DFT results

When Sr₂Mn₂O₅ (space group P4/mmm, no. 123) is calculated with HSE, the theoretical VBM–CBM gap is 1.20 eV.
We ran HSE on K₂EuCuCl₆ (space group I4/mmm, no. 139) and found that its theoretical VBM–CBM gap is 0.00 eV.
We ran HSE on NaSnN (space group P6₃mc, no. 186) and found that its theoretical VBM–CBM gap is 1.79 eV.
We ran HSE on CuMoF₆ (space group I4/mmm, no. 139) and found that its theoretical VBM–CBM gap is 2.12 eV.
We ran HSE on AgVI₃ (space group R3̄, no. 148) and found that its theoretical VBM–CBM gap is 3.33 eV.
When NaSc₂F₇ (space group Cmmm, no. 65) is calculated with HSE, the theoretical VBM–CBM gap is 8.38 eV.
We ran HSE on Ba2BiFeO5 (space group Cmc21) and found that its theoretical VBM–CBM gap is 3.36 eV.
When Chevrel-phase ThMo₆S₈ is calculated with HSE, the theoretical VBM–CBM gap is 1.40 eV.
When Sc₆Ni₂Rh (space group Immm, no. 71) is calculated with r²SCAN, the theoretical VBM–CBM gap is 0.00 eV.
We ran r²SCAN on SrAg₃Ti₄O₁₂ (space group Im3̄, no. 204) and found that its theoretical VBM–CBM gap is 0.42 eV.
When Ba₂InBi₂ (space group Cmc2₁, no. 36) is calculated with r²SCAN+rVV10, the theoretical VBM–CBM gap is 0.00 eV.
When La₆Au₅Sn (space group Cmmm, no. 65) is calculated with r²SCAN, the theoretical VBM–CBM gap is 0.00 eV.
When γ-AlO(OH) (space group Cmc2₁, no. 36) is calculated with HSE, the theoretical VBM–CBM gap is 7.34 eV.
When GeIrSe (space group P2₁/c, no. 14) is calculated with HSE, the theoretical VBM–CBM gap is 1.45 eV.
When BaCuO₂ (space group P4/mmm, no. 123) is calculated with HSE, the theoretical VBM–CBM gap is 1.71 eV.
When LaNi2SnSb (space group P4/nmm) is calculated with HSE, the theoretical VBM–CBM gap is 0.00 eV.
We ran HSE on YAg₂InO₄ (space group P3̄m1, no. 164) and found that its theoretical VBM–CBM gap is 2.07 eV.
When BaFe₃Ge₂ (space group P6₃/mmc, no. 194) is calculated with HSE, the theoretical VBM–CBM gap is 0.00 eV.
We ran HSE on La₂Be₂O₅ (space group C2/c, no. 15) and found that its theoretical VBM–CBM gap is 5.67 eV.
We ran HSE on Ba₂CrF₆ (space group P2₁/c, no. 14) and found that its theoretical VBM–CBM gap is 4.44 eV.
We ran HSE on LiVSi2O6 (space group P21/c) and found that its theoretical VBM–CBM gap is 3.40 eV.
When MnSn₂SbS₅ (space group Cmc2₁, no. 36) is calculated with HSE, the theoretical VBM–CBM gap is 0.00 eV.
When Sr₂Cu₂ZrS₅ (space group C2/m, no. 12) is calculated with HSE, the theoretical VBM–CBM gap is 0.91 eV.
When C₆H₄BrNO (space group P2₁/c, no. 14) is calculated with HSE, the theoretical VBM–CBM gap is 4.08 eV.